Computed values

Crystal, Functional, Remark, Result
a-Ca₇Ti₂La, DFT-r2SCAN, a learned potential made the glass; the alloy has partly unmixed; some cells are partly ordered, "constant-volume specific heat (harmonic approximation, 500 K) 0.478 J/g·K; constant-volume specific heat (harmonic approximation, 600 K) 0.480 J/g·K"
amorphous Co84Nb16, DFT-r2SCAN, a learned potential made the glass; some cells are partly ordered, "constant-volume specific heat (harmonic approximation, 100 K) 0.223 J/g·K; constant-volume specific heat (harmonic approximation, 150 K) 0.295 J/g·K; constant-volume specific heat (harmonic approximation, 200 K) 0.330 J/g·K; constant-volume specific heat (harmonic approximation, 250 K) 0.349 J/g·K; constant-volume specific heat (harmonic approximation, 300 K) 0.360 J/g·K; constant-volume specific heat (harmonic approximation, 400 K) 0.372 J/g·K"
amorphous Hf54Zr46 oxide, r²SCAN+rVV10, a learned potential made the glass, "constant-volume specific heat (harmonic approximation, 100 K) 0.134 J/g·K; constant-volume specific heat (harmonic approximation, 150 K) 0.205 J/g·K; constant-volume specific heat (harmonic approximation, 200 K) 0.261 J/g·K; constant-volume specific heat (harmonic approximation, 250 K) 0.302 J/g·K; constant-volume specific heat (harmonic approximation, 300 K) 0.333 J/g·K; constant-volume specific heat (harmonic approximation, 400 K) 0.371 J/g·K"
"melt-quenched amorphous SiAlON (31.4 at.% Si, 8.9 at.% Al, 26.9 at.% O and 32.8 at.% N)", r²SCAN+rVV10, a learned potential made the glass, "constant-volume specific heat (harmonic approximation, 100 K) 0.194 J/g·K; constant-volume specific heat (harmonic approximation, 150 K) 0.351 J/g·K; constant-volume specific heat (harmonic approximation, 200 K) 0.492 J/g·K; constant-volume specific heat (harmonic approximation, 250 K) 0.614 J/g·K; constant-volume specific heat (harmonic approximation, 300 K) 0.716 J/g·K; constant-volume specific heat (harmonic approximation, 400 K) 0.869 J/g·K"